DFT results

the reaction MoH2(EtCp)2* → MoH2(EtCp)* + (EtCp)* on Mo(110) precovered with 9.1 H per nm² (1.75 nm² cell) was studied in rev-vdW-DF2 (remark: this method missed its lab check on clean surfaces' barriers; an adsorbate's ring lies on the surface, and has nearly left its metal; only an estimate, as no saddle converged), where its forward barrier Ea,fwd, referenced to the adsorbed reactant equals 0.51 eV.
Within ωB97M-V/SMD//B3LYP-D4, the F⁻/NH4⁺-driven aqueous cleavage of the Si-O bond in the SiO_xN_y model cluster Si(NH2)3-OSiH3 (3 further explicit waters, etchant at 1 mol/L, its parts already together, associative path) (remark: this method missed its lab check; the change with temperature is unreliable; probably overstates the barrier, as another protonated group would leave first) is found to have a free energy of activation ΔG_act (80 °C, max. rise from reactants or any prior minimum, even off-path) of 69.7 kJ/mol and a log₁₀(k_TST/s⁻¹) per bond (80 °C, [preassociated etchant] = 1 M) of 2.6.
substitutional V on the Ni site in amorphous Ni60Nb40 (mean over sites) was studied in PBEsol on r²SCAN geometries (remark: not checked against measurements; a learned potential made the glass; only 2 sites gave a value), where its E_sub (vs. bulk V and bulk Ni) equals 0.82 eV.
Within r2SCAN, Re migration by the vacancy mechanism in Ti2AlC (space group P63/mmc) (on Al's site, paired with a vacancy of Al) (remark: this method missed its lab check; diffusion in real samples may be far faster) is found to have an activation energy for diffusion including the vacancy formation energy relative to bulk aluminum of 3.70 eV.
Within LAK on r²SCAN geometries, a Ga atom (bonded to 4 O; 3.53 Å from the defect) at an O vacancy (charge 0; the missing O was bonded to 2 In and 1 Zn; nearest metals In at 1.9 Å, Zn at 2.3 Å, Zn at 2.6 Å, In at 2.7 Å and Zn at 3.2 Å) in amorphous phase of In-Ga-Zn-O with 2:1:2 cation stoichiometry (remark: such values missed their lab check; a learned potential made the glass; it may ionize in a larger cell) is found to have a ⁷¹Ga NMR quadrupolar coupling parameter C_Q of 10.9 MHz.
Within RPBE on r²SCAN geometries, an extra Ge atom in amorphous Ru50Ti50 (relaxed from the largest voids, mean over sites) (remark: the same calculation in r2SCAN missed its lab check; a learned potential made the glass; single hops understate the barrier to diffusion) is found to have a min Em (single hop) of 0.98 eV.
Within HSE06-D3(BJ)//r²SCAN+rVV10, the etch step (*Ge)2(*GeI)GeI + HCl(g) → (*Ge)2GeICl + *GeHI (HCl breaking the Ge-Ge dimer bond) on dimerized Ge(100)-(2×1) with one terminal Ge-I bond per dimer atom (1.28 nm² cell) (remark: not checked against measurements) is found to have an adsorption energy ΔE_ads of the unreacted species (more negative = more strongly bound) of -0.24 eV and a product energy minus the sum of the isolated reactant energies of 0.97 eV.
A vacancy on the nitrogen sublattice paired with magnesium replacing gallium in wurtzite gallium nitride (net spin 0 μB at charge +2 and 1 μB at charge +1) was studied in HISS (remark: one charge is never the lowest (negative U); such barriers missed their lab check, and real ones can be far lower), where its Marcus-theory energy barrier to electron capture, initial charge +2 equals 0.80 eV, its classical barrier to hole trapping by the defect in charge state +1, from configuration-coordinate curves equals 0.03 eV and its ΔEb for h⁺ capture (Marcus), initial charge state +1 equals 0.02 eV.
A vacancy on the zinc sublattice in sphalerite zinc telluride (in its lowest form at each charge) was studied in DD-r²SCAN (remark: not checked against measurements), where its E(−1/−2) - E_VBM equals 0.54 eV, its pressure coefficient of the (-1/-2) charge transition level with respect to the valence band edge equals -4 meV/GPa and its linear pressure coefficient of E_CBM − ε(-1/-2) equals 110 meV/GPa.
Within RPBE-D3//r²SCAN+rVV10, SiMe3Cl adsorbed on fluorinated anatase TiO2(001), with 4.7 terminal F per nm² (coverage 0.78 per nm², reacted: split into SiC3H9 (on F) and Cl (on Ti), 1 Si-Cl bond opened) (remark: not checked against measurements; the real surface's reconstruction is left out; other products may be lower) is found to have an energy of reactive adsorption from the gas phase, negative for exothermic adsorption of -0.65 eV.
Within r²SCAN+rVV10//rev-vdW-DF2, H2* → 2 H* on Al-terminated Al3Ti(110) with 11.4 Cl atoms per nm² preadsorbed (1.4 nm² cell) (remark: the same calculation in rev-vdW-DF2 missed its lab check on clean surfaces' barriers; the layer has a lower arrangement that the search missed; the barrier may be far too high, as the path may not begin at the reactant's lowest pose; the surface itself rearranges; may include a further rebuilding of the surface; a lower path may have been missed; DFT didn't follow the whole path) is found to have an apparent activation energy relative to the gas-phase reactant of 0.65 eV.
Within DD-RSH-CAM, carbon replacing zinc in cubic ordered Mg0.125Zn0.875Se (space group F-43m) (an ordered alloy, on the 24g site with 4 Se neighbours at a mean 2.46 Å) is found to have a zero-phonon line for hole capture in charge state 0 of 1.88 eV, a reorganisation energy λ for hole capture by a centre of charge 0 of 0.76 eV, a mean phonon energy Eph for capture of a hole by the 0 charge state of 22 meV, a Huang–Rhys factor S (lower bound, hole capture, q = 0) of 35.0, a classical barrier for nonradiative hole capture in charge state 0 of 0.42 eV and an emission peak energy for radiative hole capture in charge state 0 of 1.12 eV.
Within LAK on r²SCAN geometries, 3C-SiC (F-43m) at a substitutional Cd doping level of 7.6×10²⁰/cm³ (1.56% of Si sites) (periodic array of neutral dopants, at the undoped r2SCAN lattice, no spin-orbit coupling) (remark: not checked against measurements) is found to have a CBM shift upon doping, with host-core alignment of 0.077 eV, an unfolded weight at the conduction band edge Ec of 96 %, a Cd share of the CB edge of 1.6 % and a CBM exchange splitting ΔEex (minority − majority) of 0.004 eV.
Within r2SCAN, near-interfacial V_O in an amorphous La2O3/HfO2 bilayer, both layers amorphous (5.4 Å into the amorphous HfO2 from interface 1, at a site bonded to 3 Hf) (remark: one site in one model; shallow levels aren't counted; a lower structure may be missing) is found to have a preferred charge state for a Fermi level at the valence band top of amorphous La2O3 of 2 e and a defect charge state with the Fermi level at the conduction band edge of amorphous La2O3 of -2 e.
Within RPBE on r²SCAN geometries, substitutional La on the Ta site in amorphous TaB2 (mean over sites) (remark: not checked against measurements; a learned potential made the glass; some hops differ from the host atom's; only 2 sites gave a value; sites were chosen for an easy hop of the host's atom) is found to have an impurity–vacancy binding energy with a neighboring V_Ta (positive values mean attraction) of 0.60 eV.
Os on Ti's site in tetragonal SrTiO3 (space group I4/mcm) (charge +2, spin 1, about C1 symmetry, nucleus: O with 1 Os at 1.93 Å, 1 Ti at 2.06 Å and 2 Sr at 2.74 to 2.77 Å, 1.93 Å from the atom with the most spin) was studied in HSE06 (remark: some of the distortion may be the host's own), where its isotropic hyperfine interaction with the oxygen-17 nucleus equals -4.71 MHz, its ¹⁷O anisotropic HFCC A_aniso (A∥ = A_iso + 2A_aniso) equals 6.72 MHz, its ¹⁷O quadrupolar coupling constant CQ equals -4.75 MHz, its EFG asymmetry (Vxx − Vyy)/Vzz equals 0.01, its atomic spin population (Voronoi partitioning) equals 0.161 electrons and its net s-electron spin within the atom's projector augmented-wave sphere equals 0.002 electrons.